Simulation summary

DD-RSH-CAM predicts that an interstitial Cr atom ($\mathrm{Cr_{i}}$) in orthorhombic antimony selenide in #62 (remark: this charge state isn't settled) has a r$_{min}$(Cr–Se), charge state q = +3 of 2.52 Å, a r$_{min}$(Cr–Se), charge state q = +2 of 2.52 Å, a r$_{min}$(Cr–Se), charge state q = 0 of 2.50 Å, a r$_{min}$(Cr–Se), charge state q = -2 of 2.54 Å and a r$_{min}$(Cr–Se), charge state q = -4 of 2.49 Å. DFT (r2SCAN) gives Se on O's site in Zn2SnO4 in P4122 (on the 8d site with 3 Zn + 1 Sn neighbours at a mean 2.04 Å) a net atomic charge of Se from Bader analysis, defect charge state +4 of 0.95 e, a net atomic charge of Se from Bader analysis, defect charge state +2 of -0.01 e, a net atomic charge of Se from Bader analysis, defect charge state +1 of -0.50 e and a net atomic charge of Se from Bader analysis, defect charge state 0 of -0.84 e. HSE06-D3(BJ)//r2SCAN+rVV10 gives the reaction O-H* + O-Ta(NMe2)4* → (O)2Ta(NMe2)3* + HNMe2 (later ligand exchange; following O-H* + Ta(NMe2)5 → O-Ta(NMe2)4* + HNMe2; the grafted Ta is bonded to two O and one OH of the surface) on hydroxylated monoclinic HfO2(001), with 7.6 bridging OH per nm² (1.06 nm² cell) (remark: r2SCAN+rVV10 missed its lab check on barriers; a higher saddle may lie on the way; other bonds change too; the path ends above the lowest product, and the step's own rise may be far lower) an overall barrier E$_b$ (biggest climb from any state to a downstream state, up to and including desorption) of 0.85 eV. DFT (r2SCAN) gives W2N in I41/amd (remark: not checked against measurements) a bulk Sharvin conductance per unit area in the [1$\bar{1}$$\bar{1}$] direction at 300 K of 0.817 ×10¹⁵ S/m².